{"formula": "CoO", "sg": "Cccm", "xc": "HSE06", "magnetic moment per atom [μ_B/atom]": 0.00}
{"formula": "Ga₃Bi₅", "sg": "No. 156", "xc": "r2SCAN+rVV10", "mass density [g/cm³]": 7.99, "energy above the lowest-energy combination of other phases [meV atom⁻¹]": 13, "E_coh [eV/atom]": 2.72, "N(EF) [per eV per atom]": 0.12}
{"formula": "Mn₅Pd₃", "sg": "No. 65", "xc": "r2SCAN, by a search for non-collinear orders", "net magnetic moment (non-collinear calculation) [μB per formula unit]": 3.07}
{"formula": "Fe₃Co₄Al", "sg": "No. 123", "xc": "r2SCAN", "mass density [g/cm³]": 7.81, "energy above the lowest-energy combination of other phases [meV atom⁻¹]": -2, "E_coh [eV/atom]": 4.87, "N(EF) [per eV per atom]": 0.18}
{"formula": "Nb₃Rh₂As₂", "sg": "No. 11", "xc": "PET-MAD, harmonic, on a structure that the potential relaxed and DFT didn't", "frequency of the softest zone-centre optic mode with a machine-learning interatomic potential (negative when imaginary) [1/cm]": 85, "highest Γ-point phonon frequency without LO-TO splitting (machine-learning potential) [1/cm]": 295, "lowest cell-doubling zone-boundary phonon frequency (MLIP, imaginary modes shown as negative) [1/cm]": 50, "largest imaginary phonon frequency from a machine-learning potential (given as negative, 0 if none) [1/cm]": 0, "maximum phonon frequency (machine-learning potential) [1/cm]": 297, "average phonon frequency from a machine-learning interatomic potential [1/cm]": 173}
{"formula": "BaLa₂Mn₃N₆", "sg": "No. 5", "xc": "r2SCAN", "magnetic moment per atom [μ_B/atom]": 0.08}
{"formula": "hexagonal Fe₂P(112̄1) slab", "xc": "r2SCAN", "surface energy [J m⁻²]": 1.41}
{"formula": "Ta₃Ni₂Ga", "sg": "No. 12", "xc": "r2SCAN", "heat of formation [eV/atom]": -0.32}
{"formula": "AgAlO2", "sg": "Fmmm", "measured": "AgAlO2 (orthorhombic β, Pna21): band gap = 2.95 eV", "xc": "an optimally tuned hybrid with spin-orbit coupling", "computed band gap [eV]": 2.77}
{"formula": "Cu₅Sc₂AlF₂₄", "sg": "No. 10", "xc": "r2SCAN+U", "shear modulus μ [GPa]": 40, "Young's modulus E [GPa]": 99}
{"formula": "ZrTiWS₇", "sg": "No. 6", "xc": "r2SCAN+rVV10", "magnetic moment per atom [μ_B/atom]": 0.00}
{"formula": "Mn2AlC", "sg": "P63/mmc", "case": "j: 0.95, double counting: fixed, bands: r2scan, kelvin: 600", "xc": "r2SCAN+DMFT at 600 K with J = 0.95 eV and a fixed double counting", "share of the density of states projected onto magnetic ions at the poorer gap edge in dynamical mean-field theory (0 if there is no gap or a wide band sets it) [%]": 0.00}
{"formula": "Ti₂BC(101) slab", "sg": "No. 63", "xc": "r2SCAN", "surface energy [J m⁻²]": 2.24}
{"formula": "MnVO₂", "sg": "No. 166", "xc": "r2SCAN", "heat of formation [eV/atom]": -2.06}
{"formula": "Pt₃Zn₅Sn₂", "sg": "No. 194", "xc": "r2SCAN", "magnetic moment per atom [μ_B/atom]": 0.00}
{"formula": "Ta₄Co₈CuAl₃", "sg": "No. 221", "xc": "r2SCAN", "heat of formation [eV/atom]": -0.38}
{"formula": "Sn₂RuSe₆", "sg": "No. 6", "xc": "r2SCAN+rVV10", "heat of formation [eV/atom]": -0.44}
{"formula": "ZrO₂", "sg": "No. 60", "measured": "ZrO2 (monoclinic, P21/c): shear modulus = 97 GPa (polycrystal, extrapolated to zero porosity); ZrO2 (phase not stated): Young's modulus = 205 GPa (structural ceramic)", "xc": "r2SCAN", "shear modulus μ [GPa]": 63.1, "Young's modulus E [GPa]": 165}
{"formula": "Mg₂PdO₄", "sg": "No. 74", "xc": "r2SCAN", "magnetic moment per atom [μ_B/atom]": 0.00}
{"formula": "Sc₈N₅", "sg": "No. 166", "xc": "r2SCAN", "heat of formation [eV/atom]": -1.67}
{"formula": "Sn₂TeO₆", "sg": "No. 14", "case": "no spin", "xc": "r2SCAN+rVV10", "mass density [g/cm³]": 6.54, "E_coh [eV/atom]": 4.54}
{"formula": "Li₂Ti₃Sb₂Te₂", "sg": "No. 164", "xc": "r2SCAN", "shear modulus μ [GPa]": 30, "Young's modulus E [GPa]": 76}
{"formula": "In₅AlO₄", "sg": "No. 164", "xc": "r2SCAN", "cell volume per atom [Å³/atom]": 16.4}
{"formula": "Hf₂O₃", "sg": "No. 115", "case": "no spin", "xc": "r2SCAN", "heat of formation [eV/atom]": -3.32}